Calculated properties

With rev-vdW-DF2, we obtain for the band of the bend of OH bonded to Hf (mixed with the torsion of OH bonded to Si; one mode per cell) at the reacting site after the step O-HfCl3* + H2O → O-HfCl2(OH)* + HCl (earlier: HfCl4 binds at O-H and loses Cl as HCl) on α-cristobalite SiO2(101) with 4.9 single silanols per nm² (1.6 nm² cell) (remark: such values missed their lab check in r2SCAN+rVV10; the product may have lower forms) a harmonic normal-mode frequency of 615 cm^-1.

Calculations on the band of the bend of SiH bonded to three Si (2 modes per cell) at the reacting site after the step GeH4(g) → GeH3* + H* (at the two atoms of one dimer (bare Si and bare Si)) on clean Si(001)-(2×1) surface (2.4 nm² supercell) with rev-vdW-DF2 (remark: the product may have lower forms) yield an intensity-weighted band center in the harmonic approximation of 591 cm^-1.

Calculations on the band of the scissor of NH2 bonded to Si (one mode per cell) at the reacting site before the step N-H* + SiH2I2 → N-SiH2I* + HI on β-Si3N4(0001) with 6.0 NH2 and 6.0 NH per nm² (1.5 nm² cell) with rev-vdW-DF2 (remark: such values missed their lab check in r2SCAN+rVV10) yield a harmonic normal-mode frequency of 1479 cm^-1.

With GGA-PBEsol, we obtain for the band of the Si-H stretch of SiH bonded to two Ge (one mode per cell) at the reacting site after the step H* + H* → H2(g) (with both atoms from the first of two neighbouring top atoms that aren't dimerised (SiH-H and SiH-H); each site atom also has an outer H) on H-covered Ge(001)-2×1, with its top layer of Si (2.6 nm² supercell) (remark: the product may have lower forms) a harmonic normal-mode frequency of 2094 cm^-1.

Calculations on the band of the O-H stretch of weakly hydrogen-bonded OH bonded to two Hf (2 modes per cell) at the reacting site after the step O-H* + HfCl4 → O-HfCl3* + HCl on hydroxylated monoclinic HfO2(001), with 7.6 bridging OH per nm² (1.1 nm² cell) with rev-vdW-DF2 (remark: such values missed their lab check in r2SCAN+rVV10; the product may have lower forms) yield an intensity-weighted band center in the harmonic approximation of 3612 cm^-1.

Calculations on the band of the bend of OH bonded to two Zr (the higher in wavenumber of 2 such; 3 modes per cell) on hydroxylated (-111)-oriented monoclinic ZrO₂ surface with 2.3 × 10¹⁴ terminal OH, 2.3 × 10¹⁴ bridging OH and 2.3 × 10¹⁴ H₂O per cm² (1.3 nm² supercell) with GGA-PBEsol (remark: such values missed their lab check in r2SCAN+rVV10) yield an intensity-weighted band center in the harmonic approximation of 949 cm^-1.

Calculations on the band of the bend of SiH bonded to two C and Si (the higher in wavenumber of 2 such; one mode per cell) at the reacting site before the step C2H2(g) → C2H2* (at the two atoms of one dimer (bare Si and bare Si)) on otherwise H-covered 3C-SiC(001)-2×1 (1.5 nm² supercell) with r2SCAN+rVV10 (remark: less sure, as it couples to atoms that were held) yield a harmonic normal-mode frequency of 735 cm^-1 and a harmonic frequency of the deuterated isotopologue (D replacing H) of 554 cm^-1.

With PBEsol at r2SCAN's lattice, we obtain for a C dopant on an Al site complexed with a Si dopant on an Al site in α-Al₂O₃ (R-3c) (charge +2, C3 symmetry, local vibrational mode: the 2nd highest of 2, mostly of atoms other than the defect's C and Si) (remark: its lab check passed, but had no case like this) a harmonic mode frequency ω (80-site supercell, Brillouin zone sampled at one point) of 1029 cm^-1.